Relaxed structures from a DFT study of interstitial O near the interface of Al2O3 on GaN(0001)

They can include metastable forms and reference structures, such as a clean host or a free molecule. Learned potentials proposed many of the starting structures, and made any amorphous part.

A periodic cell (Al52Ga75H4N75O80, charge -2), relaxed in HSE06:
286
Lattice="11.4785 0 0 -0.4415 11.47 0 -0.3313 -0.3754 23.6772" pbc="T T T"
N 3.439 0.901 0.008
N 5.605 3.258 0.024
N 8.765 2.46 0.132
N 10.978 4.787 0.088
N 7.882 5.499 0.057
N 0.793 10.106 0.069
N 6.547 0.181 0.24
N 0.348 1.686 0.21
N 2.522 3.984 0.167
N 4.787 6.278 0.227
N 6.985 8.556 0.159
N 3.921 9.372 0.192
N 1.703 7.068 0.275
N 10.063 7.833 0.305
N 9.15 10.887 0.282
Ga 5.169 1.496 0.682
Ga 2.166 2.184 0.734
Ga 7.374 3.743 0.674
Ga 2.56 10.633 0.733
Ga 8.31 0.737 0.847
Ga 10.501 3.023 0.755
Ga 4.316 4.487 0.766
Ga 1.23 5.251 0.803
Ga 9.605 5.997 0.78
Ga 6.579 6.755 0.777
Ga 3.504 7.58 0.82
Ga 0.363 8.365 0.827
Ga 5.682 9.829 0.812
Ga 10.961 11.343 0.796
Ga 8.698 9.082 0.881
N 5.198 1.451 2.68
N 2.121 2.203 2.706
N 10.519 2.984 2.72
N 7.411 3.737 2.685
N 4.319 4.5 2.74
N 9.631 6.019 2.745
N 6.551 6.797 2.747
N 2.553 10.631 2.713
N 10.959 11.384 2.746
N 8.3 0.7 2.78
N 1.235 5.276 2.755
N 3.451 7.574 2.768
N 0.368 8.34 2.772
N 8.737 9.098 2.81
N 5.663 9.864 2.761
Ga 3.445 0.941 3.346
Ga 5.653 3.226 3.333
Ga 6.519 0.193 3.361
Ga 0.361 1.706 3.36
Ga 8.743 2.495 3.358
Ga 2.557 3.986 3.358
Ga 10.955 4.758 3.384
Ga 7.86 5.507 3.351
Ga 4.778 6.284 3.354
Ga 1.687 7.054 3.39
Ga 10.074 7.807 3.375
Ga 6.969 8.577 3.397
Ga 3.882 9.367 3.363
Ga 0.807 10.123 3.392
Ga 9.189 10.891 3.391
N 6.528 0.19 5.313
N 3.434 0.947 5.308
N 0.357 1.704 5.319
N 8.752 2.48 5.317
N 5.654 3.235 5.299
N 2.549 3.995 5.321
N 10.954 4.758 5.339
N 7.862 5.526 5.306
N 4.771 6.301 5.315
N 1.677 7.052 5.342
N 10.074 7.815 5.33
N 6.977 8.597 5.342
N 3.877 9.368 5.319
N 0.795 10.117 5.341
N 9.196 10.89 5.341
Ga 8.299 0.693 5.945
Ga 5.196 1.457 5.943
Ga 7.42 3.748 5.94
Ga 4.322 4.511 5.922
Ga 6.544 6.802 5.941
Ga 3.445 7.578 5.946
Ga 5.644 9.877 5.948
Ga -0.076 -0.072 5.983
Ga 2.115 2.216 5.969
Ga 10.518 2.974 5.971
Ga 1.236 5.27 5.983
Ga 9.622 6.032 5.955
Ga 0.355 8.331 5.975
Ga 8.756 9.098 5.957
Ga 2.557 10.64 5.967
N -0.063 -0.074 7.937
N 8.3 0.684 7.894
N 5.182 1.46 7.889
N 2.106 2.224 7.929
N 10.525 2.966 7.926
N 7.425 3.753 7.886
N 4.316 4.525 7.868
N 9.615 6.031 7.899
N 6.554 6.821 7.884
N 3.439 7.588 7.895
N 0.356 8.325 7.926
N 8.772 9.1 7.904
N 5.639 9.888 7.892
N 2.546 10.646 7.914
N 1.225 5.273 7.951
Ga 6.522 0.207 8.533
Ga 8.745 2.466 8.526
Ga 5.646 3.248 8.484
Ga 4.782 6.312 8.482
Ga 6.986 8.624 8.5
Ga 3.872 9.379 8.535
Ga 9.199 10.891 8.546
Ga 3.424 0.953 8.579
Ga 0.361 1.697 8.617
Ga 2.574 3.999 8.556
Ga 10.912 4.762 8.569
Ga 7.856 5.537 8.553
Ga 1.687 7.068 8.565
Ga 10.071 7.796 8.566
Ga 0.802 10.098 8.59
N 5.644 3.267 10.399
N 4.803 6.334 10.401
N 6.995 8.678 10.426
N 6.502 0.244 10.47
N 3.392 0.962 10.531
N 8.744 2.466 10.457
N 2.599 4.012 10.524
N 10.877 4.758 10.523
N 7.829 5.539 10.509
N 1.711 7.053 10.536
N 10.069 7.76 10.507
N 3.857 9.399 10.475
N 0.811 10.047 10.543
N 9.22 10.898 10.482
N 0.359 1.683 10.606
Ga 7.396 3.729 11.047
Ga 1.212 5.256 11.034
Ga 8.289 0.682 11.143
Ga 5.172 1.523 11.122
Ga 10.47 2.956 11.14
Ga 4.397 4.566 11.057
Ga 6.536 6.88 11.071
Ga 3.504 7.6 11.075
Ga 8.781 9.118 11.062
Ga 5.642 9.927 11.055
Ga -0.066 -0.148 11.213
Ga 2.127 2.258 11.242
Ga 0.342 8.26 11.211
Ga 2.54 10.647 11.198
Ga 9.552 6.025 11.282
H 8.335 0.623 12.68
O 0.917 5.141 12.828
O 6.673 7.41 12.819
O 3.962 7.503 12.849
O 4.902 1.868 12.883
O 7.316 3.367 12.862
O 4.814 4.744 12.89
O 9.101 8.993 12.886
O 5.364 9.983 12.875
O -0.259 10.865 13.002
O 1.809 2.555 13.091
O 10.351 3.011 13.059
O 9.071 6.109 13.132
O 0.201 7.956 13.074
O 2.569 10.902 13.081
Al 5.598 3.251 13.725
Al 8.225 7.681 13.686
Al 0.419 3.689 13.822
Al 5.354 8.36 13.808
Al 8.697 2.888 13.882
Al 4.095 6.053 13.876
Al 10.62 9.354 13.92
Al 4.179 10.847 13.918
Al 0.776 6.498 14.031
Al 1.551 -0.153 14.255
Al 2.717 2.497 14.643
O 2.503 6.04 14.603
O 8.591 1.312 14.731
O -0.325 5.102 14.851
O 6.978 8.622 14.863
O 5.444 0.457 15.024
O 4.134 3.522 14.957
Al 9.347 5.693 14.961
O 5.17 6.852 14.987
O 4.225 9.372 14.956
O 0.303 0.892 15.097
O 9.509 7.561 15.098
O 0.65 9.807 15.067
O 6.622 2.955 15.234
O 8.929 3.983 15.194
O 9.432 10.232 15.163
O 2.914 0.832 15.251
Al 10.067 0.49 15.356
O 1.254 3.202 15.451
Al 6.961 1.141 15.601
O 0.651 7.21 15.651
O 7.547 5.907 15.799
Al 7.969 9.632 15.945
Al 6.509 7.313 16.136
Al 7.467 4.173 16.343
Al 2.26 6.455 16.313
Al 0.84 8.751 16.404
Al 4.42 0.842 16.513
O 7.231 11.083 16.543
Al -0.079 4.874 16.635
Al 0.522 1.888 16.665
Al 4.441 3.948 16.659
Al 4.01 9.115 16.658
O 10.244 1.264 16.902
O 2.505 8.199 16.908
O 9.885 5.795 16.974
Al 9.619 7.565 17
O 3.504 5.369 17.115
O 7.994 8.295 17.111
O 6.092 1.394 17.203
O 3.802 2.412 17.306
O 5.304 8.034 17.337
O 5.975 4.42 17.42
O 10.849 8.834 17.415
O 3.887 10.731 17.409
O 1.209 5.605 17.489
O -0.233 3.377 17.554
O 8.536 3.796 17.798
Al 7.079 0.325 18.097
O 1.4 1.366 18.122
Al 9.579 2.412 18.055
Al 9.1 5.312 18.718
O 8.44 1.148 18.784
Al 2.641 5.408 18.763
Al 3.437 2.427 19.049
O 9.726 7.169 18.991
O 1.915 10.04 18.967
Al 5.051 7.583 19.058
Al 10.292 9.286 19.083
Al 5.86 4.646 19.23
O 5.808 10.711 19.204
Al 1.509 0.063 19.32
O 2.169 3.724 19.26
Al 3.778 10.561 19.304
O -0.634 10.982 19.32
Al 0.328 3.376 19.396
O 4.539 5.929 19.366
O 8.668 10.065 19.372
O 3.782 8.679 19.537
O 10.53 2.13 19.575
O 10.706 4.889 19.57
O 1.664 6.689 19.596
Al 9.822 0.441 19.68
O 3.373 0.754 19.673
O 4.917 3.216 19.739
O 7.539 5.191 19.718
Al -0.172 6.655 19.844
Al 1.954 8.451 19.762
Al 7.049 9.645 19.826
O 6.489 8.022 19.933
O 0.096 8.521 20.082
O 1.495 -0.148 21.26
O 0.579 3.546 21.317
O 3.876 10.623 21.312
O 9.289 0.594 21.424
O 6.733 2.086 21.447
O 3.43 2.336 21.632
Al 5.249 2.963 21.602
O 8.965 3.844 21.6
O 5.809 4.8 21.559
Al 7.609 5.124 21.644
O 2.981 5.166 21.578
O 10.797 6.325 21.58
O 1.986 8.672 21.574
O 7.211 9.729 21.611
Al 3.151 0.509 21.68
O 8.038 6.911 21.745
Al 10.635 4.503 21.83
O 4.838 7.632 21.799
O 10.025 9.262 21.784
Al 0.46 9.654 21.783
Al 8.364 2.123 21.913
Al 6.627 8.04 21.875
Al 2.249 3.671 21.951
Al 4.446 5.892 22.013
Al 3.653 8.998 21.988
Al 8.73 10.446 22.132
Al 9.644 7.524 22.152
H 6.248 -0.211 22.897
H 0.03 1.284 22.868
H 1.393 6.702 22.933

A periodic cell (Al104Ga150H8N150O159), relaxed in HSE06:
571
Lattice="11.037 11.47 0 -11.92 11.47 0 -0.3313 -0.3754 23.6772" pbc="T T T"
N -3.619 5.496 0.04
N 0.793 10.086 0.036
N -4.058 16.968 0.046
N 0.353 21.558 0.041
N 2.534 4.007 0.08
N -0.523 4.784 0.116
N -3.177 13.927 0.119
N 8.297 13.924 0.118
N 2.08 15.475 0.08
N -0.966 16.256 0.134
N 0.338 1.688 0.197
N 4.746 6.266 0.165
N -4.518 8.556 0.151
N 6.96 8.553 0.157
N -7.574 9.364 0.188
N 3.898 9.363 0.174
N -5.381 11.644 0.237
N 6.095 11.642 0.235
N -0.108 13.158 0.197
N 4.305 17.735 0.167
N 1.682 7.062 0.256
N -1.438 7.832 0.3
N -2.327 10.891 0.282
N 9.156 10.885 0.294
N 1.241 18.534 0.26
N -1.875 19.302 0.297
Ga -8.932 10.63 0.742
Ga 2.541 10.625 0.737
Ga -6.759 12.956 0.676
Ga 4.712 12.952 0.668
Ga -9.76 13.667 0.701
Ga 1.713 13.665 0.703
Ga -4.563 15.209 0.677
Ga 6.911 15.207 0.669
Ga 3.867 15.941 0.749
Ga -1.003 3.011 0.768
Ga 1.223 5.242 0.797
Ga -1.901 5.999 0.798
Ga -4.923 6.75 0.768
Ga 3.479 7.575 0.815
Ga 0.34 8.357 0.833
Ga -5.811 9.829 0.826
Ga 5.66 9.827 0.82
Ga -0.513 11.335 0.795
Ga -1.444 14.479 0.777
Ga -7.606 15.943 0.755
Ga 0.783 16.715 0.807
Ga -2.344 17.475 0.809
Ga -5.368 18.22 0.772
Ga 3.04 19.044 0.819
Ga -0.1 19.829 0.84
Ga -0.952 22.809 0.803
Ga -2.796 9.085 0.884
Ga 8.682 9.081 0.89
Ga -3.62 12.201 0.853
Ga 7.856 12.199 0.854
N 2.114 2.207 2.673
N -0.975 2.976 2.721
N 4.308 4.495 2.716
N 1.228 5.266 2.741
N -4.95 6.79 2.729
N 6.529 6.79 2.733
N -8.938 10.627 2.708
N 2.54 10.625 2.704
N -0.526 11.378 2.738
N -6.735 12.918 2.667
N 4.742 12.916 2.66
N 1.669 13.677 2.673
N -1.418 14.448 2.727
N -4.525 15.204 2.678
N 6.952 15.202 2.671
N 3.863 15.965 2.711
N 0.785 16.738 2.748
N -0.964 22.848 2.744
N -1.866 6.016 2.75
N 3.437 7.566 2.754
N 0.354 8.333 2.768
N -2.757 9.094 2.807
N 8.722 9.093 2.812
N -5.832 9.859 2.763
N 5.646 9.857 2.759
N -3.633 12.166 2.78
N 7.847 12.164 2.781
N -2.308 17.49 2.758
N 2.995 19.037 2.757
N -0.088 19.805 2.774
Ga -8.488 12.411 3.344
Ga 2.989 12.409 3.336
Ga -6.281 14.691 3.336
Ga 5.197 14.69 3.326
Ga 0.355 1.702 3.359
Ga 2.549 3.981 3.361
Ga -0.535 4.753 3.385
Ga -3.638 5.501 3.355
Ga 4.762 6.278 3.36
Ga 1.673 7.046 3.391
Ga -1.421 7.804 3.384
Ga -4.523 8.571 3.402
Ga 6.954 8.571 3.404
Ga -7.61 9.361 3.372
Ga 3.867 9.36 3.369
Ga 0.795 10.115 3.398
Ga -2.3 10.887 3.395
Ga 9.181 10.886 3.398
Ga -5.413 11.659 3.367
Ga 6.065 11.658 3.363
Ga -0.089 13.17 3.357
Ga -3.195 13.959 3.37
Ga 8.286 13.96 3.365
Ga 2.107 15.451 3.361
Ga -0.979 16.225 3.391
Ga -4.081 16.974 3.363
Ga 4.321 17.747 3.357
Ga 1.232 18.519 3.397
Ga -1.862 19.277 3.396
Ga 0.356 21.587 3.406
N 0.351 1.696 5.318
N -2.736 2.476 5.322
N 2.541 3.988 5.321
N -0.532 4.753 5.339
N -3.63 5.519 5.307
N 4.759 6.294 5.314
N 1.667 7.046 5.339
N -1.415 7.81 5.334
N -4.513 8.589 5.344
N 6.967 8.59 5.348
N -7.613 9.36 5.324
N 3.867 9.36 5.321
N 0.784 10.109 5.342
N -2.294 10.885 5.342
N 9.189 10.883 5.346
N -5.404 11.655 5.316
N 6.078 11.655 5.314
N -8.497 12.411 5.305
N 2.981 12.41 5.296
N -0.095 13.168 5.314
N -3.181 13.946 5.326
N -6.278 14.7 5.298
N 5.201 14.7 5.287
N 2.098 15.459 5.319
N -0.978 16.226 5.344
N -4.072 16.993 5.316
N 4.317 17.764 5.311
N 1.223 18.517 5.346
N -1.857 19.282 5.346
N 0.345 21.58 5.35
Ga 4.313 4.505 5.932
Ga -4.947 6.796 5.947
Ga -6.735 12.921 5.949
Ga 4.744 12.924 5.936
Ga 6.965 15.211 5.946
Ga 3.874 15.973 5.925
Ga -0.085 -0.079 5.995
Ga 2.105 2.207 5.978
Ga -0.967 2.967 5.976
Ga 1.227 5.265 5.989
Ga -1.867 6.026 5.96
Ga 6.529 6.8 5.955
Ga -8.045 7.571 5.954
Ga 3.432 7.571 5.952
Ga 0.345 8.323 5.981
Ga -2.732 9.093 5.966
Ga 8.745 9.096 5.976
Ga -5.845 9.871 5.955
Ga 5.635 9.872 5.954
Ga -8.933 10.634 5.979
Ga 2.544 10.634 5.967
Ga -0.529 11.391 5.985
Ga -3.632 12.156 5.955
Ga 7.853 12.157 5.95
Ga 1.662 13.676 5.966
Ga -1.412 14.438 5.976
Ga -4.514 15.214 5.952
Ga 0.783 16.736 5.989
Ga -2.311 17.499 5.971
Ga -0.096 19.796 5.992
N 2.098 2.211 7.941
N -0.954 2.956 7.936
N -4.067 3.743 7.896
N 4.31 4.522 7.879
N -1.871 6.024 7.908
N -4.936 6.814 7.891
N 6.537 6.821 7.903
N -8.051 7.578 7.905
N 3.429 7.582 7.902
N 0.348 8.317 7.934
N -2.713 9.094 7.915
N 8.763 9.097 7.929
N -5.848 9.882 7.902
N 5.634 9.886 7.903
N -8.944 10.636 7.929
N 2.533 10.638 7.916
N -0.516 11.385 7.94
N -3.628 12.148 7.905
N 7.863 12.148 7.9
N -6.748 12.926 7.897
N 4.732 12.93 7.881
N 1.654 13.68 7.926
N -1.403 14.432 7.936
N -4.506 15.221 7.9
N 3.872 15.986 7.871
N -2.317 17.5 7.923
N -0.094 19.79 7.948
N 1.222 5.271 7.961
N -11.99 11.382 7.954
N 0.774 16.738 7.961
Ga -2.737 2.461 8.529
Ga -6.706 6.304 8.488
Ga 4.766 6.309 8.501
Ga -4.499 8.617 8.506
Ga 6.977 8.621 8.52
Ga -7.615 9.369 8.543
Ga 3.862 9.373 8.53
Ga -5.407 11.674 8.543
Ga 6.08 11.687 8.518
Ga -3.185 13.93 8.533
Ga -6.285 14.712 8.497
Ga 5.193 14.708 8.501
Ga 2.128 15.455 8.538
Ga 0.354 1.677 8.635
Ga 2.568 3.99 8.557
Ga -0.57 4.755 8.573
Ga -3.632 5.53 8.553
Ga 1.68 7.067 8.579
Ga -1.412 7.79 8.577
Ga -10.685 10.09 8.619
Ga 0.787 10.09 8.6
Ga -2.287 10.885 8.56
Ga 9.197 10.886 8.576
Ga -8.501 12.411 8.59
Ga 2.981 12.413 8.568
Ga -0.092 13.151 8.617
Ga -1.018 16.227 8.577
Ga -4.082 17.007 8.564
Ga 1.237 18.533 8.578
Ga -1.855 19.267 8.59
N -6.688 6.322 10.413
N 4.778 6.333 10.433
N -4.485 8.665 10.437
N -6.284 14.734 10.419
N 5.187 14.724 10.434
N -2.734 2.468 10.463
N 2.598 3.997 10.524
N -0.596 4.752 10.535
N -3.659 5.53 10.514
N -1.407 7.754 10.528
N 6.981 8.679 10.462
N -7.626 9.38 10.486
N 3.855 9.398 10.474
N -2.264 10.894 10.503
N 9.222 10.892 10.526
N -5.427 11.714 10.487
N 6.068 11.745 10.453
N -8.528 12.411 10.549
N 2.961 12.417 10.523
N -3.181 13.937 10.469
N 2.155 15.457 10.5
N -4.117 17.019 10.531
N -1.852 19.236 10.548
N 0.353 1.645 10.638
N 1.714 7.058 10.564
N -10.672 10.027 10.587
N 0.797 10.033 10.56
N -0.094 13.128 10.614
N -1.049 16.228 10.553
N 1.259 18.508 10.566
Ga 1.22 5.251 11.027
Ga -5.838 9.919 11.05
Ga 5.631 9.973 11.012
Ga 0.779 16.696 11.002
Ga -1.003 2.943 11.132
Ga -4.086 3.721 11.05
Ga 4.384 4.556 11.069
Ga -4.951 6.871 11.068
Ga 6.505 6.888 11.093
Ga -7.98 7.588 11.089
Ga 3.5 7.616 11.096
Ga -2.701 9.114 11.074
Ga 8.77 9.12 11.101
Ga -6.758 12.99 11.143
Ga 4.721 12.98 11.138
Ga -1.45 14.412 11.135
Ga -4.531 15.196 11.054
Ga 3.935 16.031 11.06
Ga 2.123 2.238 11.234
Ga -8.937 10.626 11.217
Ga 2.528 10.635 11.185
Ga -3.638 12.148 11.155
Ga 7.848 12.16 11.155
Ga 1.681 13.697 11.199
Ga -1.934 6.017 11.272
Ga 0.336 8.25 11.251
Ga -11.985 11.279 11.3
Ga -0.516 11.294 11.257
Ga -2.392 17.503 11.272
Ga -0.101 19.715 11.257
H -3.592 12.111 12.694
H 7.876 12.122 12.695
O 0.999 5.142 12.83
O -4.856 7.378 12.832
O 5.338 10.195 12.828
O 0.647 16.51 12.833
O 6.547 7.43 12.878
O -7.562 7.472 12.885
O 3.999 7.599 12.909
O -2.396 8.988 12.902
O -6.124 9.967 12.869
O -7.064 13.374 12.906
O -4.598 14.839 12.873
O 6.859 14.813 12.871
O -7.094 16.249 12.92
O 4.303 16.175 12.918
O -2.88 20.434 12.937
O 4.438 13.238 12.967
O 1.82 2.544 13.078
O -1.107 3.013 13.058
O -2.44 6.114 13.123
O 0.214 7.928 13.148
O -8.913 10.839 13.115
O -0.269 10.792 13.058
O 2.533 10.897 13.052
O 1.415 13.953 13.052
O -1.528 14.484 13.075
O -2.914 17.61 13.13
O -0.692 22.173 13.1
O -0.228 19.325 13.171
Al -3.29 7.678 13.663
Al 5.32 8.639 13.71
Al -6.325 14.74 13.744
Al 5.164 14.707 13.748
Al -3.792 19.136 13.695
Al 0.457 3.687 13.766
Al -6.148 8.35 13.806
Al 0.059 15.072 13.782
Al -2.759 2.896 13.877
Al 4.117 6.106 13.855
Al -7.285 10.852 13.919
Al 4.136 11.147 13.897
Al -3.2 14.371 13.88
Al 3.61 17.506 13.917
Al 0.401 17.853 13.941
Al -0.884 9.283 14.006
Al 0.826 6.489 14.056
Al -1.368 20.679 14.069
Al -10.353 11.135 14.328
Al 1.124 11.2 14.263
O 2.511 6.123 14.593
Al -9.176 13.906 14.605
Al 2.36 13.904 14.574
O -3.276 12.802 14.744
O -0.316 5.16 14.777
O 8.212 12.8 14.76
O -0.745 16.718 14.819
O 2 17.658 14.753
Al -2.129 5.717 14.918
O -4.51 8.61 14.856
O 6.864 8.609 14.891
O 4.274 9.525 14.925
Al -2.594 17.21 14.903
O -7.211 9.389 14.964
O -6.426 11.927 15.01
O -7.804 14.981 15.009
O 3.685 15.037 15.007
O -6.354 6.816 15.052
O -1.943 7.603 15.071
O 5.131 11.969 15.089
O -0.025 12.319 15.142
O -2.323 19.095 15.098
O 0.388 0.775 15.179
O -2.522 4.006 15.183
O 0.699 9.725 15.177
O 9.402 10.229 15.22
O -2.023 10.259 15.193
O 2.654 12.235 15.167
O -5.274 14.438 15.229
O 6.21 14.449 15.242
O -2.96 15.498 15.173
O 0.249 21.091 15.245
Al -1.772 11.987 15.348
O -8.953 12.249 15.264
O 1.247 3.194 15.411
O 4.817 6.631 15.412
Al 9.678 11.953 15.385
O 0.897 14.655 15.369
Al -4.916 12.624 15.576
Al 6.614 12.667 15.641
O -4.449 17.418 15.616
O -3.905 5.93 15.778
O 0.569 7.241 15.857
Al -3.493 9.626 15.924
Al 7.921 9.627 15.965
Al -4.954 7.317 16.138
Al 6.432 7.293 16.163
Al -4.01 4.206 16.321
Al 2.98 6.498 16.269
Al -4.456 15.688 16.284
Al -0.054 4.873 16.516
O -4.222 11.079 16.528
Al -7.451 12.297 16.498
Al 4.099 12.342 16.538
Al 1.98 17.95 16.502
Al 4.093 9.239 16.624
O 7.269 11.1 16.596
Al 0.164 13.458 16.638
Al -0.615 16.538 16.623
Al 0.598 1.909 16.664
O 1.13 6.22 16.72
Al 0.98 8.942 16.727
Al -7.405 9.142 16.655
Al -7.513 15.372 16.729
Al 3.919 15.429 16.738
O -8.893 8.207 16.832
O 2.692 8.188 16.788
O -1.599 12.914 16.829
O -1.173 1.401 16.87
O -1.543 5.804 16.945
O -2.212 17.296 16.944
O 0.3 17.967 16.878
Al 0.526 20.544 16.894
Al -1.858 7.573 16.977
Al -2.322 19.077 17.026
O 7.946 8.249 17.08
O -3.495 8.284 17.092
O -5.778 12.88 17.192
O -6.153 8.038 17.348
O 5.745 12.942 17.258
O -8.096 13.811 17.32
O 3.379 13.84 17.297
O 3.31 5.162 17.412
O 5.341 8.143 17.374
O -0.709 8.851 17.415
O -5.957 15.961 17.392
O 5.486 15.963 17.399
O 2.792 16.679 17.41
O -1.166 20.36 17.438
O -7.511 10.735 17.455
O 3.99 10.791 17.479
O -0.46 15.031 17.507
O -0.036 3.489 17.572
O -2.926 3.829 17.775
O -3.403 15.288 17.768
Al -2.368 13.917 18.024
Al -1.879 2.46 18.062
Al -4.769 11.811 18.053
Al 6.725 11.847 18.119
O -10.427 12.812 18.114
O 1.071 12.859 18.089
O 1.531 9.795 18.395
O -9.934 9.829 18.478
Al -2.373 5.346 18.698
O -3.425 12.634 18.743
Al -2.86 16.821 18.699
O 8.067 12.671 18.798
O -1.793 7.149 18.987
Al -8.576 13.798 19.017
Al 2.849 13.789 18.984
O -2.229 18.68 18.997
Al -6.409 7.671 19.066
Al 5.055 7.712 19.076
Al -1.177 9.333 19.059
Al 1.105 11.409 19.133
Al -1.653 20.763 19.125
O -5.563 10.771 19.233
Al -10.389 11.426 19.214
Al -6.025 16.124 19.213
Al 5.456 16.099 19.224
O 2.143 3.666 19.349
Al 2.921 5.328 19.32
O 5.908 10.803 19.277
O -0.625 11.039 19.262
O 1.682 15.144 19.349
O -1.073 22.467 19.341
Al 0.323 3.444 19.433
O -6.833 6.005 19.425
O 4.648 6.034 19.407
O 1.629 6.637 19.399
O -7.737 8.803 19.425
O 3.727 8.829 19.449
O -2.775 10.109 19.371
O 8.676 10.113 19.363
Al -7.383 10.639 19.355
Al 4.092 10.659 19.376
Al -0.143 14.942 19.386
O -1.215 16.431 19.442
Al 2.487 16.783 19.377
O -0.894 2.168 19.548
O -0.766 4.921 19.526
O -1.367 13.668 19.497
O 1.227 18.104 19.456
Al 1.91 8.447 19.61
O -8.518 12.064 19.607
O 2.933 12.062 19.588
O -3.927 5.181 19.71
Al -2.056 11.967 19.677
Al 9.426 11.959 19.705
O -7.091 14.749 19.689
O 4.354 14.739 19.688
O -4.377 16.673 19.715
Al 1.496 19.904 19.657
Al -0.222 6.658 19.839
Al -0.645 18.129 19.819
O -4.986 8.089 19.942
Al -4.351 9.672 19.859
Al 7.11 9.689 19.886
O 6.486 8.103 19.953
O 0.079 8.501 20.069
O -0.336 19.955 20.087
O -10.329 11.178 21.14
O 1.13 11.16 21.11
O 0.553 3.609 21.336
O 3.042 5.146 21.281
O -7.497 10.612 21.323
O 3.96 10.626 21.329
O 0.088 15.098 21.311
O 2.604 16.597 21.303
O 2.016 8.625 21.448
O -2.597 12.098 21.41
O 8.872 12.087 21.432
O -5.181 13.568 21.36
O 6.285 13.56 21.357
O -9.443 8.642 21.473
O 2.943 13.744 21.544
O -8.507 13.755 21.54
O 5.364 16.241 21.526
O -6.114 16.255 21.533
O -2.517 3.846 21.597
Al -3.872 5.124 21.645
O -0.696 6.327 21.579
O -4.233 9.751 21.63
Al -6.669 14.42 21.571
Al 4.79 14.407 21.563
O -2.955 15.327 21.594
O -1.149 17.78 21.559
O -3.46 6.917 21.731
O -6.652 7.638 21.746
O 4.822 7.644 21.747
O 7.243 9.752 21.651
Al -8.748 11.92 21.673
Al 2.693 11.916 21.671
Al -4.315 16.602 21.66
O -3.904 18.391 21.734
O -1.893 20.726 21.75
O -1.449 9.26 21.767
Al 0.466 9.58 21.758
Al 0.034 21.058 21.77
Al 2.252 3.651 21.868
Al -0.87 4.517 21.898
Al -4.849 8.066 21.89
Al 6.624 8.066 21.899
Al -3.568 13.603 21.91
Al 7.899 13.598 21.909
Al 1.787 15.109 21.867
Al -1.315 15.988 21.931
Al 4.469 5.9 21.977
Al -7.817 8.998 22.009
Al 3.639 8.997 21.988
Al 4.036 17.361 21.982
Al -2.714 10.473 22.139
Al -2.295 18.992 22.149
Al -1.857 7.529 22.154
Al 8.765 10.468 22.156
H -0.015 1.293 22.856
H 1.344 6.718 22.915
H -5.676 11.237 22.895
H 5.801 11.237 22.894
H -0.464 12.764 22.855
H 0.905 18.186 22.919
N -8.824 11.984 23.65
N 2.641 11.981 23.65
N -6.659 14.339 23.656
N 4.81 14.335 23.65
